We ran r²SCAN on CaAl2ThO6 [P21/m, no. 11] and found that its magnetization M is 0.00 μ_B/atom.
We ran optB86b-vdW on NbWSeS3 [Pm, no. 6] and found that its magnetization M is 0.00 μ_B/atom.
We ran r²SCAN on ZrOsSi [P-62m] and found that its magnetization M is 0.00 μ_B/atom.
We ran GGA-PBE on Hg3In3As4Se2 [P-4m2, no. 115] and found that its magnetization M is 0.00 μ_B/atom.
We ran r2SCAN+rVV10 on Cs2CuHS2 [C2/m, no. 12] and found that its magnetization M is 0.00 μ_B/atom.
We ran r²SCAN on LiYPtPb [F-43m] and found that its magnetization M is 0.00 μ_B/atom.
We ran GGA-PBE on B2 ScAg [Pm-3m, no. 221] and found that its magnetization M is 0.00 μ_B/atom.
When Ta5As4 [I4/m, no. 87] is calculated with r²SCAN, the magnetization M is 0.00 μ_B/atom.
When ZnPdF6 [R-3, no. 148] is calculated with r2SCAN+rVV10, the magnetization M is 0.00 μ_B/atom.
When CaAuP [P63/mmc] is calculated with r2SCAN+rVV10, the magnetization M is 0.00 μ_B/atom.
We ran r²SCAN on KBiO3 [R-3, no. 148] and found that its magnetization M is 0.00 μ_B/atom.
When Ga2Al3Ge3Te4 [Pmn21, no. 31] is calculated with r2SCAN+rVV10, the magnetization M is 0.00 μ_B/atom.
We ran r2SCAN+rVV10 on Cd2PI [I-42d] and found that its magnetization M is 0.00 μ_B/atom.
When BaLaCu2O6 [P4/mmm, no. 123] is calculated with r²SCAN, the magnetization M is 0.00 μ_B/atom.
We ran r2SCAN+rVV10 on Ag3TaSe4 [P-43m, no. 215] and found that its magnetization M is 0.00 μ_B/atom.
When Cd(OH)2·H2O [P21/m, no. 11] is calculated with r2SCAN+rVV10, the magnetization M is 0.00 μ_B/atom.
When monoclinic ThC2 is calculated with r2SCAN+rVV10, the magnetization M is 0.00 μ_B/atom.
When CdSc2Se4 [Fd-3m] is calculated with HSE06+D3, the magnetization M is 0.00 μ_B/atom.
We ran r2SCAN+D4 on Mo3O2S6 [P321] and found that its magnetization M is 0.00 μ_B/atom.
We ran r²SCAN on PtInSi [R-3m, no. 166] and found that its magnetization M is 0.00 μ_B/atom.
We ran r²SCAN on TiNbPt8 [Amm2, no. 38] and found that its magnetization M is 0.00 μ_B/atom.
We ran r2SCAN+rVV10 on 2H-CuInO2 and found that its magnetization M is 0.00 μ_B/atom.
When KSbO3 [R-3] is calculated with r²SCAN, the magnetization M is 0.00 μ_B/atom.
We ran r²SCAN on Zr2Ir2Zn [Immm, no. 71] and found that its magnetization M is 0.00 μ_B/atom.
We ran GGA-PBEsol on LaZnSn [P63/mmc] and found that its magnetization M is 0.00 μ_B/atom.
When epsilon-FeSi [P213] is calculated with r²SCAN (remark: the magnetic order is undecided), the magnetization M is 0.52 μ_B/atom. In the lab, FeSi (phase not stated) shows a saturation moment per atom of 0.1 μB (5 K, disordered alloy, per Fe atom, magnetisation measurements).
We ran r²SCAN on Hf2Pd3Au3 [P-4m2] and found that its magnetization M is 0.00 μ_B/atom.
When TiP2 [I4/mcm, no. 140] is calculated with GGA-PBEsol, the magnetization M is 0.00 μ_B/atom.
When LiZn4Po5 [I-4, no. 82] is calculated with r2SCAN+rVV10, the magnetization M is 0.00 μ_B/atom.
When ThPoO4 [P4/mmm] is calculated with r²SCAN, the magnetization M is 0.00 μ_B/atom.
When VAlB4 [P6/mmm, no. 191] is calculated with r²SCAN, the magnetization M is 0.00 μ_B/atom.
We ran r²SCAN on Ba2YVO6 [Fm-3m, no. 225] and found that its magnetization M is 0.00 μ_B/atom.